Simulation summary

pyrite-type zinc disulfide by r2SCAN => cell volume per atom 17.6 Å^3/atom
ZrCuSi (space group P-6m2) by r2SCAN (remark: doubtful: two programs disagree under PBEsol) => unit-cell edge length c 3.626 Å